Compound  Space group  Method  Average volume per atom [Å^3/atom]
MgSnO  C2/m  r2SCAN+rVV10  15.5
HfCuAg2  P4/nmm  r²SCAN  17.0